First-principles data

1. gas-phase reaction e + SbH2(NH2) → SbH(NH2) + H⁺ + 2e: r2SCAN-D4//ωB97X-D3(BJ) (remark: not checked against measurements) thermodynamic energy threshold E_thr at 0 K 16.20 eV
2. reaction ZrCl(g) + e⁻ → Zr⁺(g) + Cl⁻(g) + e⁻: ωB97M-V//ωB97X-D3(BJ) (remark: not checked against measurements; a ground state's spin is unsure; an atom's spin-orbit lowering may be too small) thermodynamic energy threshold E_thr at 0 K 7.61 eV
3. gas-phase dissociative electron attachment e⁻ + AlMe(NH2) → Al(NH2) + CH3⁻: PBE0-D3(BJ)//ωB97X-D3(BJ) (remark: not checked against measurements) thermodynamic energy threshold E_thr at 0 K 1.83 eV
4. gas-phase dissociative electron attachment e⁻ + HfCp2(OMe)2 → HfCp2(OMe)⁻ + OCH3: ωB97M-V//ωB97X-D3(BJ) (remark: not checked against measurements) thermodynamic energy threshold E_thr at 0 K 4.36 eV
5. gas-phase dissociative electron attachment e⁻ + TeCl(SMe) → TeCl⁻ + SMe: PBE0-D3(BJ)//ωB97X-D3(BJ) (remark: not checked against measurements) thermodynamic energy threshold E_thr at 0 K -0.01 eV
6. gas-phase reaction e + TeI3 → TeI2 + I⁺ + 2e: ωB97M-V//ωB97X-D3(BJ) (remark: not checked against measurements) thermodynamic energy threshold E_thr at 0 K 10.73 eV
7. the gas-phase dissociative ionization e⁻ + SiH2Cl2 → SiHCl2 + H⁺ + 2 e⁻: B2GP-PLYP-D3(BJ)//ωB97X-D3(BJ) (remark: not checked against measurements) thermodynamic energy threshold E_thr at 0 K 17.37 eV
8. the gas-phase dissociative electron attachment e⁻ + ZnMe(NHMe) → Zn(NHMe)⁻ + CH3: CCSD(T)//ωB97X-D3(BJ) (remark: not checked against measurements) thermodynamic energy threshold E_thr at 0 K 2.06 eV
9. gas-phase DEA pathway of Zr(SH)3 with Zr(SH)2⁻ as the ionic fragment and SH as the neutral fragment: CCSD(T)//ωB97X-D3(BJ) (remark: not checked against measurements) thermodynamic energy threshold E_thr at 0 K 2.48 eV
10. the gas-phase dissociative ionization e⁻ + In(CH2Ph)Cl2 → In(CH2Ph)Cl⁺ + Cl + 2 e⁻: ωB97M-V//ωB97X-D3(BJ) (remark: not checked against measurements) thermodynamic energy threshold E_thr at 0 K 10.62 eV
11. gas-phase dissociative ionization e⁻ + InCl(OMe) → InCl + OCH3⁺ (rearranged) + 2 e⁻: CCSD(T)//ωB97X-D3(BJ) (remark: not checked against measurements) thermodynamic energy threshold E_thr at 0 K 8.17 eV
12. gas-phase dissociative electron attachment e⁻ + Ru(chd)(CO)2 → Ru(CO)2⁻ + chd, chd: 1,3-cyclohexadiene: r2SCAN-D4//ωB97X-D3(BJ) (remark: not checked against measurements) thermodynamic energy threshold E_thr at 0 K 1.32 eV
13. electron-impact fragmentation of PHF gas into the cation PH⁺ and the atomic anion F⁻: CCSD(T)//ωB97X-D3(BJ) (remark: not checked against measurements) thermodynamic energy threshold E_thr at 0 K 11.42 eV
14. reaction SiH2(PH3)(g) + e⁻ → SiH2⁺(g) + PH3(g) + 2e⁻: r2SCAN-D4//ωB97X-D3(BJ) (remark: not checked against measurements) thermodynamic energy threshold E_thr at 0 K 10.12 eV
15. the gas-phase dissociative ionization e⁻ + SiMe3F → SiMe2F⁺ + CH3 + 2 e⁻: ωB97M-V//ωB97X-D3(BJ) (remark: not checked against measurements) thermodynamic energy threshold E_thr at 0 K 10.72 eV
16. e + SiF3(NCO) → F + SiF2(NCO)+ + 2e (dissociative ionization, gas phase): CCSD(T)//ωB97X-D3(BJ) (remark: not checked against measurements) thermodynamic energy threshold E_thr at 0 K 15.32 eV
17. Cl atom elimination from HfH2Cl upon gas-phase electron capture to leave the HfH2⁻ anion: ωB97M-V//ωB97X-D3(BJ) (remark: not checked against measurements) thermodynamic energy threshold E_thr at 0 K 4.86 eV
18. dissociative attachment (e + Pd(O2CH) → O2CH⁻ + Pd, gas phase): PBE0-D3(BJ)//ωB97X-D3(BJ) (remark: not checked against measurements) thermodynamic energy threshold E_thr at 0 K -0.43 eV
19. gas-phase dissociative ionization e⁻ + Sn(CH2tBu)Cl3 → Sn(CH2tBu)Cl2⁺ + Cl + 2 e⁻: PBE0-D3(BJ)//ωB97X-D3(BJ) (remark: not checked against measurements) thermodynamic energy threshold E_thr at 0 K 11.03 eV
20. the gas-phase dissociative ionization e⁻ + TiF2(NMe2) → TiF(NMe2)⁺ + F + 2 e⁻: CCSD(T)//ωB97X-D3(BJ) (remark: not checked against measurements) thermodynamic energy threshold E_thr at 0 K 13.23 eV
21. gas-phase ion-pair formation e⁻ + BEt → B⁻ + C2H5⁺ + e⁻: CCSD(T)//ωB97X-D3(BJ) (remark: not checked against measurements) thermodynamic energy threshold E_thr at 0 K 11.53 eV
22. the gas-phase ion-pair formation e⁻ + W(NtBu)2(NMe2) → W(NtBu)2⁺ + NMe2⁻ + e⁻: r2SCAN-D4//ωB97X-D3(BJ) (remark: not checked against measurements) thermodynamic energy threshold E_thr at 0 K 9.90 eV
23. gas-phase dissociative ionization e⁻ + GaMe(NMe2) → Ga(NMe2) + CH3⁺ + 2 e⁻: CCSD(T)//ωB97X-D3(BJ) (remark: not checked against measurements) thermodynamic energy threshold E_thr at 0 K 10.90 eV
24. gas-phase dissociative ionization e⁻ + FeCp(NH2) → FeCp + NH2⁺ + 2 e⁻: PBE0-D3(BJ)//ωB97X-D3(BJ) (remark: not checked against measurements; a ground state's spin is unsure) thermodynamic energy threshold E_thr at 0 K 14.62 eV
25. gas-phase reaction e + ZrS2 → ZrS + S⁺ + 2e: PBE0-D3(BJ)//ωB97X-D3(BJ) (remark: not checked against measurements; a ground state's spin is unsure) thermodynamic energy threshold E_thr at 0 K 15.52 eV
26. gas-phase ion-pair formation e⁻ + Pt(MeCp)Me → Pt(MeCp)⁺ + CH3⁻ + e⁻: B2GP-PLYP-D3(BJ)//ωB97X-D3(BJ) (remark: not checked against measurements; a ground state's spin is unsure) thermodynamic energy threshold E_thr at 0 K 9.64 eV
27. e + MoCl5 → Cl + MoCl4+ + 2e (dissociative ionization, gas phase): PBE0-D3(BJ)//ωB97X-D3(BJ) (remark: not checked against measurements) thermodynamic energy threshold E_thr at 0 K 10.66 eV
28. the gas-phase ion-pair formation e⁻ + GeCl2I → GeCl2⁺ + I⁻ + e⁻: PBE0-D3(BJ)//ωB97X-D3(BJ) (remark: not checked against measurements) thermodynamic energy threshold E_thr at 0 K 8.00 eV
29. e + Al(CF3)Cl → Cl + Al(CF3)+ + 2e (dissociative ionization, gas phase): CCSD(T)//ωB97X-D3(BJ) (remark: not checked against measurements) thermodynamic energy threshold E_thr at 0 K 12.14 eV
30. gas-phase dissociative electron attachment e⁻ + MoCl2(NCMe) → MoCl2⁻ + MeCN, NCMe: acetonitrile: B2GP-PLYP-D3(BJ)//ωB97X-D3(BJ) (remark: not checked against measurements) thermodynamic energy threshold E_thr at 0 K -0.50 eV
31. gas-phase ion-pair formation e⁻ + SnH2(NMe2)2 → SnH(NMe2)2⁺ + H⁻ + e⁻: PBE0-D3(BJ)//ωB97X-D3(BJ) (remark: not checked against measurements) thermodynamic energy threshold E_thr at 0 K 8.55 eV
32. gas-phase ion-pair formation e⁻ + Si(NH2)(OMe)2 → Si(OMe)2⁺ + NH2⁻ + e⁻: CCSD(T)//ωB97X-D3(BJ) (remark: not checked against measurements) thermodynamic energy threshold E_thr at 0 K 10.29 eV